Computed values

crystal  case  functional  remark  result
Gd-substituted wurtzite Ga$_{0.75}$Sc$_{0.25}$N (2.08% cation-site substitution)  stress-free, one quasi-random Ga35Sc12GdN48 cell, lowest unconstrained path found for polarization reversal in 48 formula units  LDA  not checked against measurements  ΔE$_{sw}$ (switching barrier) 92.9 meV per formula unit
the reaction cyclo[C(C(CH)(CH3))CHCHC(CH3)CHCH]* → cyclo[C(C(CH)(CH3))CHCHC(CH2)CHCH]* + H* on Ru(10-11)  -  RPBE//rev-vdW-DF2  -  transition-state energy relative to the adsorbed reactant 0.39 eV